First-principles data

According to r²SCAN+rVV10, the etch step (*Si)(*SiH)2SiF + HF(g) + H2O(g) → (*Si)(*SiH)SiF2 + *SiH2 + H2O(g) (HF breaking the Si-Si chain bond, with H2O as the proton's relay) on H-terminated Si(110) (one H per surface Si atom) (simulation box with 1.25 nm² in-plane area) (remark: its k-points omit Γ, so the gap may be too wide) has a lowest unoccupied orbital energy ε_LUMO of the slab relative to E_vac (post-step, any volatile product removed) of -3.45 eV. At the HSE06-D3(BJ)//r²SCAN+rVV10 level, the etch step (*O)SiCl3 + HCl(g) → *OH + SiCl4(g) (HCl breaking the last Si-O back bond; once the site has reacted with 2 HCl) on (101) surface of α-cristobalite SiO2 with 4.9 chlorine atoms per square nanometer (simulation box with 1.63 nm² in-plane area) shows a lowest unoccupied orbital energy ε_LUMO of the slab relative to E_vac (post-step, any volatile product removed) of -1.56 eV.